Simulation summary

formula, symmetry, case, theory, remark, result, expt.
Janus SnSSe, P3m1, -, rev-vdW-DF2, -, elastic constant C33 29.10 GPa; elastic constant C44 10.75 GPa, -
AlBP₂, R3m, -, r2SCAN meta-GGA, -, elastic constant C33 293.2 GPa; elastic constant C44 69.10 GPa; Poisson's ratio (Hill average) 0.212; Vickers hardness (empirical estimate) 11.85 GPa; longitudinal speed of sound in a polycrystal 9.112 km/s; transverse speed of sound in a polycrystal 5.507 km/s, -
sodium tin antimonide (NaSnSb), P6₃mc, -, RPBE, -, elastic constant C33 23.40 GPa; elastic constant C44 9.22 GPa; Poisson's ratio (Hill average) 0.276; longitudinal speed of sound in a polycrystal 2.936 km/s; transverse speed of sound in a polycrystal 1.632 km/s; elastic Debye temperature 166.3 K, -
HfMg₂SiO₆, R3, -, DFT (PBEsol), -, elastic constant C33 230.0 GPa; elastic constant C44 84.21 GPa; Poisson's ratio (Hill average) 0.256; longitudinal speed of sound in a polycrystal 7.012 km/s; transverse speed of sound in a polycrystal 4.015 km/s; elastic Debye temperature 617.2 K, -
scheelite zirconium germanate, -, -, r2SCAN meta-GGA, -, elastic constant C33 321.0 GPa; elastic constant C44 80.14 GPa, -
indium aluminum arsenide (InAl₂As₃), I4̄m2, -, DFT-LDA, -, elastic constant C33 101.0 GPa; elastic constant C44 47.76 GPa; Poisson's ratio (Hill average) 0.279; Vickers hardness (empirical estimate) 5.555 GPa; longitudinal speed of sound in a polycrystal 5.150 km/s; transverse speed of sound in a polycrystal 2.853 km/s, -
chalcopyrite silver indium sulfide, I4̄2d, -, r2SCAN+D3(BJ), -, elastic constant C33 71.10 GPa; elastic constant C44 19.35 GPa; Poisson's ratio (Hill average) 0.396; longitudinal speed of sound in a polycrystal 4.049 km/s; transverse speed of sound in a polycrystal 1.683 km/s; elastic Debye temperature 195.9 K, Debye temperature 201 K (chalcopyrite)
HfSSe, P3m1, -, PBE+D3(BJ), -, elastic constant C33 44.53 GPa; elastic constant C44 12.87 GPa; Poisson's ratio (Hill average) 0.210, -
Ga2SeS, P-6m2, -, DFT-LDA, -, elastic constant C33 34.70 GPa; elastic constant C44 9.42 GPa, -
rhenium lithium chloride (ReLi₂Cl₆), R3̄, -, rVV10, not the ground state, elastic constant C33 55.29 GPa; elastic constant C44 11.58 GPa; largest spin moment on one atom 1.772 μB; Poisson's ratio (Hill average) 0.300, -
InBP2, P-4m2, -, DFT (PBEsol), -, elastic constant C33 189.5 GPa; elastic constant C44 50.01 GPa; Poisson's ratio (Hill average) 0.296; Vickers hardness (empirical estimate) 7.136 GPa; longitudinal speed of sound in a polycrystal 6.065 km/s; transverse speed of sound in a polycrystal 3.263 km/s, -
calcium cadmium phosphide (CaCd₂P₂), P3̄m1, -, DFT (PBEsol), -, elastic constant C33 99.01 GPa; elastic constant C44 34.07 GPa; Poisson's ratio (Hill average) 0.253; longitudinal speed of sound in a polycrystal 4.785 km/s; transverse speed of sound in a polycrystal 2.753 km/s; elastic Debye temperature 326.6 K, -
ordered GaTe₀.₅Se₀.₅, R3m, -, PBE+D3(BJ), -, elastic constant C33 35.95 GPa; elastic constant C44 10.35 GPa; Poisson's ratio (Hill average) 0.250, -
GaAlSb2, R3m, -, AM05, -, elastic constant C33 104.2 GPa; elastic constant C44 27.84 GPa; Poisson's ratio (Hill average) 0.249; Vickers hardness (empirical estimate) 4.726 GPa; longitudinal speed of sound in a polycrystal 4.412 km/s; transverse speed of sound in a polycrystal 2.551 km/s, "Al0.5Ga0.5Sb (alloy, F-43m): Knoop hardness 335 kgf/mm² (polycrystal)"
ordered In₀.₅Ga₀.₅S, P6₃mc, lattice fixed to that of InGaSe₂, PBE+D3(BJ), -, elastic constant C33 6.47 GPa; elastic constant C44 5.19 GPa, -
alpha-bismuth selenide, -, -, PBE+D3(BJ), -, elastic constant C33 46.04 GPa; elastic constant C44 28.68 GPa; Poisson's ratio (Hill average) 0.245, -